BaAg2MnO4 (I222) | MS1 | magnetic moment per atom 0.4 μ_B/atom
Mn-Sn compound Mn₃Sn (Pm3̄n, cubic), same cell size and shape as V₃Sn | PBEsol | magnetic moment per atom 1.7 μ_B/atom
bcc rhodium | r2SCAN-L (remark: doubtful) | magnetic moment per atom 0.6 μ_B/atom
Mn-Au-Cu compound MnAu₈Cu₂ (C2/m, monoclinic) | PBEsol | magnetic moment per atom 0.4 μ_B/atom